We ran r2SCAN+rVV10 on trigonal GaPO<sub>4</sub>(0001)/rhombohedral Sr<sub>3</sub>P<sub>2</sub>O<sub>8</sub>(0001) and found that its work of separation W<sub>sep</sub> is 1.33 J/m^2, its shortest nearest-neighbour distance across the interface is 1.88 Å and its interface dipole potential is 3.62 eV. When face-centered cubic Pt(100)/scheelite-type SrZnF<sub>4</sub>(001) is calculated with r2SCAN+rVV10 (remark: this method failed a lab check: work of separation), the work of separation W<sub>sep</sub> is 0.570 J/m^2. When Al-ended Ti<sub>2</sub>AlN(0001) with a CoAl(110) overlayer is calculated with r2SCAN+rVV10, the work of separation W<sub>sep</sub> is 3.56 J/m^2, the W<sub>adh</sub> (upper limit 2 × metal surface energy) is 3.56 J/m^2, the contact angle θ is 70.7 ° and the interfacial distance is 2.06 Å. When F-43m ZnSe(110) on P63/mmc InGaO3(11-20) is calculated with r2SCAN+rVV10, the work of separation W<sub>sep</sub> is 0.834 J/m^2, the shortest nearest-neighbour distance across the interface is 1.93 Å and the interface dipole potential is 1.00 eV. We ran r2SCAN+rVV10 on P213 RhSi(110) on P-4m2 InGaP2(112) [zincblende (110)] (remark: this method failed a lab check: work of separation) and found that its work of separation W<sub>sep</sub> is 1.41 J/m^2. We ran r2SCAN+rVV10 on hexagonal Zr(0001)/hexagonal MoN(11-20) and found that its work of separation W<sub>sep</sub> is 4.60 J/m^2, its shortest nearest-neighbour distance across the interface is 2.09 Å and its Φ(Zr) − Φ(MoN) is 0.224 eV. When hexagonal Ti<sub>2</sub>GaC(0001)/body-centered cubic W(111), lattice match 3 is calculated with r2SCAN+rVV10, the work of separation W<sub>sep</sub> is 4.31 J/m^2, the shortest nearest-neighbour distance across the interface is 2.51 Å and the Φ(Ti<sub>2</sub>GaC) − Φ(W) is 0.529 eV. We ran r2SCAN+rVV10 on orthorhombic perovskite SrNbO<sub>3</sub>(010)/hexagonal Mg(0001), lattice match 2 and found that its work of separation W<sub>sep</sub> is 1.03 J/m^2, its shortest nearest-neighbour distance across the interface is 2.12 Å and its Φ(SrNbO<sub>3</sub>) − Φ(Mg) is -1.86 eV. When TiSi<sub>2</sub>(001) (Fddd)/hexagonal CdS(0001)A is calculated with r2SCAN+rVV10 (remark: this method failed a lab check: work of separation), the work of separation W<sub>sep</sub> is 1.34 J/m^2. When cubic AlAs(110)/monoclinic Al<sub>2</sub>O<sub>3</sub>(100), lattice match 2 is calculated with r2SCAN+rVV10, the work of separation W<sub>sep</sub> is 0.306 J/m^2, the shortest nearest-neighbour distance across the interface is 1.91 Å and the interface dipole potential is 1.08 eV. We ran r2SCAN+rVV10 on monoclinic As<sub>2</sub>Te<sub>3</sub>(100)/tetragonal SmSF(001) and found that its work of separation W<sub>sep</sub> is 0.325 J/m^2, its shortest nearest-neighbour distance across the interface is 3.29 Å and its interface dipole potential is -0.545 eV. We ran r2SCAN+rVV10 on layered perovskite Ca<sub>3</sub>Ti<sub>2</sub>O<sub>7</sub>(110)/anosovite-type Ta<sub>3</sub>N<sub>5</sub>(110) and found that its work of separation W<sub>sep</sub> is 1.67 J/m^2, its shortest nearest-neighbour distance across the interface is 1.93 Å and its interface dipole potential is -1.87 eV. We ran r2SCAN+rVV10 on trigonal SnSe<sub>2</sub>(0001)/cubic GaP(111)B and found that its work of separation W<sub>sep</sub> is 0.721 J/m^2, its shortest nearest-neighbour distance across the interface is 2.24 Å and its interface dipole potential is -0.156 eV. When face-centered cubic Al(111)/hexagonal LaSeF(0001) is calculated with r2SCAN+rVV10 (remark: this method failed a lab check: work of separation), the work of separation W<sub>sep</sub> is 0.523 J/m^2. When P-3m1 Li2CeP2(0001) on F-43m InP(111)A, fit 2 is calculated with r2SCAN+rVV10, the work of separation W<sub>sep</sub> is 0.975 J/m^2, the shortest nearest-neighbour distance across the interface is 2.43 Å and the interface dipole potential is -1.43 eV. We ran r2SCAN+rVV10 on P212121 KAs(001) on I-42d CuInS2(110) and found that its work of separation W<sub>sep</sub> is 0.717 J/m^2, its shortest nearest-neighbour distance across the interface is 2.70 Å and its interface dipole potential is -3.03 eV.